Nb in Im-3m, Sb on Nb's site at the 1/2⟨111⟩ screw dislocation, Burgers vector 1/2⟨111⟩, line along ⟨111⟩, one defect per 8.5 Å of line | PBEsol | distance from Sb to its nearest atom (in the bulk) 2.86 Å | Löwdin charge of Sb (in the bulk) -0.01 e